Calculated properties

orthorhombic Ir3Cu (Pmmm) / r2SCAN meta-GGA / DOS near E_F (about ±0.2 eV): 0.883 states/eV per atom / mean Fermi speed: 4.110 10⁵ m/s / free-carrier plasma energy averaged over all directions: 6.322 eV / direction-averaged ρλ: 6.737 10⁻¹⁶ Ω m²
tetragonal Nb2VMn3 (P4/mmm), +2% biaxial strain in the (110) plane / HSE06 hybrid DFT / DOS near E_F (about ±0.2 eV): 0.224 states/eV per atom / strain energy: 14.43 meV/atom / mean biaxial stress (tension positive): 8.490 GPa
orthorhombic Si3C (Pmn2_1) / r2SCAN meta-GGA / DOS near E_F (about ±0.2 eV): 0.070 states/eV per atom
cubic BaCa3Pd (Pm-3m) / AM05 (remark: doubtful) / DOS near E_F (about ±0.2 eV): 0.736 states/eV per atom
tetragonal Sc2RuPt (P4/mmm) / DFT (PBEsol) / DOS near E_F (about ±0.2 eV): 0.255 states/eV per atom / shear modulus (VRH average): 70.40 GPa / E_VRH: 184.1 GPa / elastic constant C11: 260.1 GPa / elastic constant C12: 115.3 GPa / elastic constant C13: 103.7 GPa
tetragonal MnAg2 (P4/nmm) / optB88-vdW (remark: not the ground state) / DOS near E_F (about ±0.2 eV): 0.430 states/eV per atom / maximum local spin moment: 3.260 Bohr magnetons
rhombohedral TiNiSi4 (R-3m) / MN12-L / DOS near E_F (about ±0.2 eV): 0.306 states/eV per atom
monoclinic Ti2Cr2C3 (C2/m) / HISS / DOS near E_F (about ±0.2 eV): 0.410 states/eV per atom
orthorhombic SrCuGa2Sn (Imm2) / DFT-LDA / DOS near E_F (about ±0.2 eV): 0.357 states/eV per atom
tetragonal CaPdGa2Pb (I4mm) / r2SCAN meta-GGA / DOS near E_F (about ±0.2 eV): 0.347 states/eV per atom
tetragonal La6MnZnN2 (I4/mmm), -2.4% biaxial strain in the (110) plane / r2SCAN meta-GGA / DOS near E_F (about ±0.2 eV): 0.771 states/eV per atom / spin polarization near the Fermi level: -18.84 % / maximum local spin moment: 4.475 Bohr magnetons
hexagonal Mg4IrRhGe2 (P-6m2) / optB88-vdW / DOS near E_F (about ±0.2 eV): 0.332 states/eV per atom